Calculated properties

DD-r2SCANH with spin-orbit coupling run on Tl2GeS4 in P-1 finished: offset of the lowest direct gap above the band gap computed with DD-r²SCANH = 0.15 eV
DD-r2SCANH with spin-orbit coupling run on Cu₂BeO₂ in I4₁/acd finished: offset of the lowest direct gap above the band gap computed with DD-r²SCANH = 0.13 eV
DD-r2SCANH with spin-orbit coupling run on CsScP₂Se₆ in P312 finished: offset of the lowest direct gap above the band gap computed with DD-r²SCANH = 0.10 eV
DD-r2SCANH with spin-orbit coupling run on BaSrMgWN₄ in P2₁/m finished: offset of the lowest direct gap above the band gap computed with DD-r²SCANH = 0.05 eV